First-principles data

* α-In2Se3-type monolayer of GaInSe2Te with Se-Ga-Te-In-Se stacking from the bottom, the polar form is the one with its fourfold metal below, in a form that is polar, but stacked as AbBaC, on its own relaxed lattice: r2SCAN+rVV10 (remark: not checked against measurements; rough, as the gap is nearly or fully closed; the gap closes away from the polar form, so it's sensitive to the k-mesh) energy relative to the polar phase -3.69 meV per 5-atom cell
* an α-In2Se3-type monolayer of Ga2S3, at -2% biaxial strain, in a form with both metals fourfold, on the polar form's lattice: r2SCAN+rVV10 (remark: not checked against measurements) energy relative to the polar phase 124.59 meV per 5-atom cell
* an α-In2Se3-type monolayer of Ga2Se3, at -1% biaxial strain, in a form with sixfold metals and the middle anion off-centre, on the polar form's lattice: DFT-LDA (remark: not checked against measurements; the gap closes away from the polar form, so it's sensitive to the k-mesh) energy relative to the polar phase 99.81 meV per 5-atom cell
* In2SSe2 quintuple layer of α-In2Se3 type (Se-In-S-In-Se from the top), in a form with sixfold metals and the middle anion centred (AbCaB), on its own relaxed lattice: DFT (PBEsol) (remark: not checked against measurements) energy relative to the polar phase 113.46 meV per 5-atom cell
* an α-In2Se3-type monolayer of Al2SeTe2 (Te-Al-Se-Al-Te from the bottom), in a form that is polar, but stacked as AbBaC, on its own relaxed lattice: r2SCAN meta-GGA (remark: not checked against measurements) energy relative to the polar phase 14.20 meV per 5-atom cell
* α-In2Se3-type monolayer of Al2Se2Te (Se-Al-Se-Al-Te from the bottom), the polar form is the one with its fourfold metal below, in a form that is polar, but stacked as AbBaC, on its own relaxed lattice: DFT (PBEsol) (remark: not checked against measurements; the gap closes away from the polar form, so it's sensitive to the k-mesh) energy relative to the polar phase 10.21 meV per 5-atom cell
* single-layer α-In2Se3-structured Ga2SSe2 with atomic planes S/Ga/Se/Ga/Se from the bottom up, the polar form is the one with its fourfold metal below, in a form with the polarity reversed, on its own relaxed lattice: DFT-LDA (remark: not checked against measurements; the gap closes away from the polar form, so it's sensitive to the k-mesh) energy relative to the polar phase 31.92 meV per 5-atom cell
* an α-In2Se3-type monolayer of AlGaSe3 (Se-Al-Se-Ga-Se from the bottom), the polar form is the one with its fourfold metal below, in a form with the polarity reversed, on its own relaxed lattice: r2SCAN+rVV10 (remark: not checked against measurements) energy relative to the polar phase -333.29 meV per 5-atom cell
* α-In2Se3-type monolayer of Ga2Se2Te (Se-Ga-Se-Ga-Te from the bottom), the polar form is the one with its fourfold metal below, in the reversed form with its fourfold metal above, on the polar form's lattice: r2SCAN meta-GGA (remark: not checked against measurements; the gap closes away from the polar form, so it's sensitive to the k-mesh) energy relative to the polar phase 18.70 meV per 5-atom cell
* an α-In2Se3-type monolayer of AlInSe2Te (Se-Al-Te-In-Se from the bottom), the polar form is the one with its fourfold metal below, in a form that is polar, but stacked as AbBaC, on its own relaxed lattice: r2SCAN meta-GGA (remark: not checked against measurements) energy relative to the polar phase -17.68 meV per 5-atom cell